Simulation summary

- B at the Σ5 (210)[001] symmetric tilt grain boundary in fcc Rh, 1.24 solute atoms per nm²: DFT-PBEsol (remark: the same calculation in r2SCAN missed its lab check) solute segregation energy from its most stable site in bulk Rh to the most favourable segregation site (negative for exothermic segregation) -1.27 eV
- gas-phase dissociative ionization e⁻ + WCl5(NEtMe) → WCl5⁺ + NEtMe + 2 e⁻: ωB97M-V//ωB97X-D3(BJ) (remark: not checked against measurements) thermodynamic energy threshold E$_{thr}$ at 0 K 10.75 eV
- atomic Cl adsorbed on Cu(100), with half a layer of Cl in fourfold hollows (c(2×2)), coverage 0.99 per nm²: RPBE (remark: not checked against measurements) electronic adsorption energy ΔE$_{ads}$, exothermic negative -1.29 eV, E$_{ad}$ referenced to 0.5 Cl$_{2}$ 0.00 eV
- capture of a free electron by vapor-phase GeCl(NH$_{2}$) with dissociation to GeCl⁻ + NH$_{2}$: PBE0-D3(BJ)//ωB97X-D3(BJ) (remark: not checked against measurements) thermodynamic energy threshold E$_{thr}$ at 0 K 2.35 eV
- the gas-phase reaction HfCpCl3 + Si(CH3)(OSiH3)3 → Hf(CH3)Cl3 + Si(OSiH3)3(cyclo[CHCHCHCHCH]), second reactant: a molecular model of a methyl; surface modeled: a low-k organosilicate: ωB97M-V//ωB97X-D3(BJ) (remark: another of the model's groups binds in the highest saddle, which may lie too low) ratio of the Eckart tunneling-corrected to the uncorrected rate constant for the highest TS at 100 °C 1, ratio of the Eckart tunneling-corrected to the uncorrected rate constant for the highest TS at 200 °C 1, ratio of the Eckart tunneling-corrected to the uncorrected rate constant for the highest TS at 300 °C 1, ratio of the Eckart tunneling-corrected to the uncorrected rate constant for the highest TS at 400 °C 1
- a-Si$_{3}$N$_{4}$ surface bearing 4.3 NH$_{2}$ groups and 4.3 NH groups per nm², dimethylbis(methylcyclopentadienyl)hafnium adsorbed on a full inhibitor layer of acetic acid (bound by AcOH + NH2* → C2H3O2* + NH3; 4.3 per nm²), 1.16 nm² surface unit cell, gas-phase pressure of 10 Pa: transition-state theory on r2SCAN+rVV10 (remark: not checked against measurements; one patch of a glass that a learned potential made; the slab has a lower form; with estimated vibrations) log₁₀ of the equilibrium fractional surface coverage of the undissociated molecule at 250 °C, reactions excluded -6.4
- SiH$_{3}$CH$_{3}$ adsorbate on CoSi$_{2}$(111), Si-terminated: rev-vdW-DF2 (remark: this method missed its lab check) adsorbate binding energy (negative = attractive) -0.28 eV, formation energy (gas-phase references: CH$_{4}$, SiH$_{4}$, H$_{2}$) -0.03 eV
- reaction Ta(CH$_{3}$)$_{3}$Cl$_{2}$* + SiH$_{3}$* → Ta(CH$_{3}$)$_{3}$Cl* + SiH$_{3}$Cl* on the Si-terminated TaSi$_{2}$(10-12) surface: harmonic transition-state theory on optB88-vdW//rev-vdW-DF2 (remark: the same calculation in rev-vdW-DF2 missed its lab check on barriers; further bonds break past the saddle) log10 k$_{fwd}$ (s⁻¹ per site, unit coverages) at 200 °C -1.0, log10 k$_{fwd}$ (s⁻¹ per site, unit coverages) at 300 °C 1.6, log10 k$_{fwd}$ (s⁻¹ per site, unit coverages) at 400 °C 3.4, log10 of the reverse rate constant in s⁻¹ at 300 °C, per site at unit coverages 3.3
- W (space group Im-3m, cubic), step along [001] on the (110) surface, vicinal model: unreconstructed (210), single-height steps, terrace width = 6.7 Å: RPBE on rescaled PBEsol geometries (remark: the same calculation in r2SCAN+rVV10 missed its lab check) E$_{step}$ per period along the step 871 meV, step energy per unit length 272.2 meV/Å
- C (space group Fd-3m, cubic), recoiling C atom, 4-fold coordinated by C, 184 atoms in the cell, 0 K, knock-on direction ≈3° from [-1-1-1] and 69° from an outward bond vector, C atom 4.6 Å ahead and 0.2 Å off that line: r2SCAN molecular dynamics (remark: not checked against measurements) stored energy of the relaxed damage for a recoil energy of 35.7 eV 18.85 eV
- amorphous Ta2O5, reaction Ta-O + H2 → Ta-H + H-O of one molecule with one Ta-O bond, at one 1.92 Å bond picked for a low transition state, with the attacked Ta bonded to 5 O, and the leaving O to 2 Ta at an angle of 132° to the bond: PBE0-D3(BJ) on r2SCAN+rVV10 geometries (remark: a learned potential made the glass) calculated E$_{LUMO}$ − E$_{HOMO}$ at Γ for the starting cell without the molecule 5.52 eV, calculated zone-center band gap of the supercell with the intact molecule next to the reaction site 5.54 eV
- low-density non-crystalline InGaZnO$_{4}$ (mass density 4.75 g/cm³), In atom (with a share of the trapped electrons; neighbours O at 2.02, 2.03 and 2.12 Å; nearest metal Ga at 2.80 Å; 1.83 Å from the defect) at an O vacancy (charge 0; the missing O was bonded to 2 In and 1 Ga; nearest metals In at 1.7 Å, Ga at 1.7 Å, In at 1.8 Å, Zn at 3.4 Å and In at 3.8 Å): DFT (r2SCAN) (remark: such values missed their lab check, which had only other elements; a learned potential made the glass) quadrupole coupling constant C_Q of ¹¹⁵In -245 MHz, EFG tensor asymmetry 0.75
- clean Si(001)-2×1, with its top three layers of Ge, reaction Si2H6(g) → Si2H5* + H* (dissociative adsorption) at the two atoms of one dimer (bare Ge and bare Ge), 2.36 nm² cell: rev-vdW-DF2//r2SCAN+rVV10 (remark: not checked against measurements) E$_{ads}$ before reaction (negative = bound) -0.46 eV, reaction energy relative to the separated reactants -1.35 eV
- amorphous-phase Al$_{2}$O$_{3}$, θ(F) = 7.2 nm⁻², reaction Al* + 3 F* + CH3OH(g) → Al vacancy + AlF2(OCH3)(g) + HF(g) at a top Al atom (originally bonded to 2 O and 2 F), 1.11 nm² surface cell: rev-vdW-DF2//r2SCAN+rVV10 (remark: r2SCAN+rVV10 missed its lab check on which materials etch; one patch of a glass that a learned potential made; the surface is metastable, as it has a lower form) overall energy of reaction per atom etched 3.22 eV
- amorphous GaZnO_x (Ga/Zn = 1/1), O atom (bonded to 2 Ga and 1 Zn; 3.54 Å from the defect) at an O vacancy (charge +2; the missing O was bonded to 1 Ga and 3 Zn; nearest metals Ga at 2.5 Å, Zn at 2.6 Å, Zn at 2.7 Å, Zn at 2.8 Å and Ga at 3.6 Å): DFT (r2SCAN) (remark: not checked against measurements; a learned potential made the glass; includes a lasting rearrangement of the glass; without the cell's charged background, about 0.2 eV higher per unit of positive charge; with the core hole its sign may differ) initial-state ΔBE(O 1s) vs. the O mean in the defect-free film 0.23 eV, ΔE$_{B}$(O 1s, initial state) with respect to the same site in the defect-free cell 0.16 eV
- ceria (CeO$_{2}$) (space group Fm-3m, cubic), tantalum interstitial defect (Ta$_\text{i}$): DFT (r2SCAN) (remark: this charge state isn't settled) net atomic charge of Ta from Bader analysis, defect charge state +5 2.84 e, net atomic charge of Ta from Bader analysis, defect charge state +3 2.47 e, net atomic charge of Ta from Bader analysis, defect charge state +1 2.23 e
- gaseous SbBr, name: antimony monobromide: PBE0-D3(BJ)//ωB97X-D3(BJ) (remark: not checked against measurements) vertical ionization energy 8.31 eV, adiabatic ionization potential 8.25 eV, vertical first electron affinity 1.42 eV, adiabatic electron affinity E$_{ea}$ 1.55 eV, negative-ion vertical detachment energy 1.61 eV
- dissociation of HfCl$_{4}$(C$_{2}$H$_{4}$) into HfCl$_{3}$(C$_{2}$H$_{4}$) and Cl in the gas phase: PBE0-D3(BJ)//ωB97X-D3(BJ) (remark: not checked against measurements) dissociation energy at 0 K 3.99 eV
- fragmentation of surface-bound MoO$_{2}$(NH)Br into surface-bound MoO$_{2}$Br and NH on the (001) face of beta-Mo$_{2}$N terminated by molybdenum and nitrogen: r2SCAN+rVV10//rev-vdW-DF2 (remark: this method puts whole depositions too far uphill; the program warned about an electronic state) Δ$_{r}$E for separately adsorbed species 0.28 eV
- O/RuAl(110) with 23.9 O atoms nm⁻² adsorbed on the originally clean surface, removal of one surface atom as AlO(g), 1.00 nm² surface cell: RPBE//r2SCAN+rVV10 (remark: not checked against measurements; a rebuilt layer, which a real surface needn't reach; an upper bound; r2SCAN+rVV10's magnetism here may be an artefact) removal energy of the most easily removed site found, with surface species providing any ligands 6.03 eV
- gas-phase dissociative electron attachment e⁻ + SnMe2(OMe) → SnMe2⁻ + OCH3: CCSD(T)//ωB97X-D3(BJ) (remark: not checked against measurements) thermodynamic energy threshold E$_{thr}$ at 0 K 1.53 eV
- CH$_{3}$N(CH$_{2}$)CHCN(CH$_{2}$)CH$_{3}$ on Ni-terminated δ-Ni$_{2}$Si(100), indexed with b < a < c: RPBE//rev-vdW-DF2 (remark: the same calculation in rev-vdW-DF2 missed its lab check) formation energy (gas-phase references: CH$_{4}$, NH$_{3}$, H$_{2}$) 9.25 eV
- isolated W adatom at a close-packed step edge of Mo(110): r2SCAN+rVV10 (remark: the slab's magnetism may be an artefact) E$_{step}$ − E$_{terrace}$ (adatom at the lower step edge) -0.701 eV
- W monovacancy in 2% biaxially tensile-strained freestanding single-layer 2H-WS$_{2}$: rev-vdW-DF2 (remark: such values missed their lab check) E(0/1+) - E$_{VBM}$ -0.37 eV, E$_{CBM}$ - E(0/1+) 1.82 eV, Fermi-level position of the +1/0 charge-state transition, with the vacuum level as zero -6.23 eV, E(1-/0) - E$_{VBM}$ 0.88 eV, E$_{CBM}$ - E(1-/0) 0.57 eV, Fermi-level position of the 0/-1 charge-state transition, with the vacuum level as zero -4.98 eV
- zinc-blende GaP (space group F-43m), As on Ga's site, charge +2, no free-carrier scattering, 1e20 defects/cm³: HSE06 (partly with r2SCAN force constants) + T-matrix and Boltzmann transport (remark: the same calculation in r2SCAN missed its lab check on dopants that give free carriers; the defect's scattering is probably a little low) lattice thermal conductivity κ$_{L}$ at 200 K 134 W/mK, lattice thermal conductivity κ$_{L}$ at 400 K 64.0 W/mK, lattice thermal conductivity κ$_{L}$ at 600 K 41.0 W/mK
- isolated system of one neutral iodine atom and one neutral thallium atom, for the lowest-energy unrestricted determinant found: scalar-relativistic Hartree-Fock (remark: unlike r2SCAN's) 2M_S at R = 0.9 Å 2
- gas-phase reaction CH2CCHC(CH2)OH → CH2CCCCH2 + H2O: r2SCAN+rVV10//PBE0-D3(BJ) (remark: not checked against measurements) molar enthalpy of reaction at 298 K 132.0 kJ/mol
- GaAs, complex formed by the arsenic vacancy and the gallium vacancy (VAs–VGa), charge +1, spin 1/2, about Cs symmetry, nucleus: As with 3 Ga at 2.45 Å, with the most spin: hybrid DFT (HSE06) (remark: sensitive to the k-mesh; rough, as it's sensitive to the k-mesh) C$_{Q}$(⁷⁵As) 91.7 MHz, asymmetry parameter of the electric-field-gradient (EFG) tensor 0.17
- (110)-oriented RhSi surface (space group Pnma, orthorhombic), outer planes as cut: Si/Rh2/Si/Si at depths of 0.0/0.5/1.0/1.4 Å, axes: 5.6 × 3.1 × 6.4 Å: rev-vdW-DF2 (remark: not checked against measurements) surface energy γ 2.20 J m-2
- isolated system of one neutral lithium atom and one neutral sulfur atom, lowest-energy state found, with respect to the isolated atoms: scalar-relativistic ωB97M-V (remark: not checked against measurements) interaction energy at a separation of 1.2 Å 6.894 eV, interaction energy at a separation of 1.3 Å 3.728 eV, interaction energy at a separation of 1.4 Å 1.461 eV, interaction energy at a separation of 1.5 Å -0.118 eV, interaction energy at a separation of 1.6 Å -1.185 eV
- amorphous mixed oxide of indium, gallium and zinc in the atomic proportions 1:3:2, Zn atom (bonded to 4 O; 3.62 Å from the defect) at an O vacancy holding one H (charge +1; as H on metal; the missing O was bonded to 1 Ga and 3 Zn; nearest metals Ga at 1.7 Å, Zn at 2.1 Å, Zn at 2.1 Å, Zn at 2.3 Å and Ga at 3.0 Å): HSE06 on r2SCAN geometries (remark: such values missed their lab check; a learned potential made the glass) QCC C_Q for Zn-67 -20.2 MHz
- AlFI* → AlI* + F* on Al/Rh-terminated RhAl(110): harmonic transition-state theory on rev-vdW-DF2 (remark: this method missed its lab check on barriers) log10 of the reverse rate constant in s⁻¹ at 300 °C, per site at unit coverages 10.7